Simulation summary

La2RuGe in No. 38 by optB88-vdW → volume 25.2 Å³ per atom
scheelite-type YAsO4 in I41/a by MACE-MPA-0 (machine-learned potential) → energy of formation -2.52 eV per atom
LaGaIn2O6 in R-3 by HSE → energy of formation -2.11 eV per atom
Pb3ZnSeTe3 in No. 8 by HSEsol → computed smallest direct gap 0.870 eV
CaGe4O9 in No. 5, +1% (010) biaxial strain by GGA-PBEsol → lowest optical phonon at the zone centre (negative if imaginary) 88.53 cm⁻¹, mean electronic relative permittivity 3.608, long-wavelength refractive index (mean over directions) 1.900
SrMgAu2Ga2 in P-3m1 by optB88-vdW → computed band gap 0.00 eV
CdZn5S3Se3 in No. 156 by Stillinger-Weber (force field) → lowest optical phonon at the zone centre (negative if imaginary) 42.76 cm⁻¹
TiMoCu in P4/nmm, -0.75% biaxial strain in the (100) plane by EAM (force field) → energy relative to the unstrained cell 1.031 meV/atom, mean in-plane stress, positive in tension -1.485 GPa
AgMgBi in No. 216, pressure: 3 GPa by GGA-PBEsol → volume 23.3 Å³ per atom
MnGaSn in No. 107, same cell size and shape as MnAlSn by GGA-PBEsol → mean distance to the nearest neighbour 2.591 Å, mean distance from the Ga site to its 14 nearest neighbours 2.880 Å
Cu3TaSeS2Te in Cm by optB88-vdW → energy of mixing from Cu3TaS3Te and Cu3TaSe3Te in the R3m structure 0.267 meV/atom
VNb2 in No. 139 by r²SCAN+SOC → density of states within about 0.2 eV of the Fermi level 1.549 states/eV per atom, mean Fermi velocity 3.956 10⁵ m/s
Hg8S6SeTe in No. 160 by GGA-PBEsol → elastic constant C44 12.42 GPa, Poisson's ratio (Hill average) 0.378, longitudinal speed of sound in a polycrystal 3.114 km/s, transverse speed of sound in a polycrystal 1.378 km/s, elastic Debye temperature 154.7 K
In3Al2N3Sb2 in R3m by GGA-PBEsol → volume 19.0 Å³ per atom
W2IrRh in No. 25 by HSE → energy of formation -0.27 eV per atom
NaAlS2 in No. 15 by DFT-LDA → computed band gap 3.37 eV
Ca2LaInN in No. 123 by HSE (remark: without LO-TO splitting) → top optical phonon 235 cm⁻¹
FrCs3Br4 in No. 65, -2.25% (010) biaxial strain by GGA-PBEsol → volume 45.4 Å³ per atom
Y2Si in Cmcm by GGA-PBEsol → density of states within about 0.2 eV of the Fermi level 0.674 states/eV per atom, Drude plasma energy (mean over directions) 1.733 eV, resistivity times mean free path, ρλ (mean over directions) 44.98 10⁻¹⁶ Ω m²
CdAg in P4/nmm by HSE → computed band gap 0.00 eV [measured: CdAg (Pm-3m): band gap 0 eV (metallic, no gap)]
CuAu2Zn in No. 99 by GGA-PBEsol → lowest optical phonon at the zone centre (negative if imaginary) 80.50 cm⁻¹
CaGaAlSe2S2 in No. 4, +0.8% (010) biaxial strain by DFT-LDA → energy relative to the unstrained cell 1.151 meV/atom, mean in-plane stress, positive in tension 0.963 GPa
D019 Fe3Ga, +1.6% strain applied along the [0001] axis by PET-OMat-S (machine-learned potential) → energy relative to the unstrained cell 2.109 meV/atom, uniaxial stress, positive in tension 3.505 GPa
HgSe in No. 154, -2.25% strain applied along the [1-100] axis by r²SCAN → lowest optical phonon at the zone centre (negative if imaginary) 29.49 cm⁻¹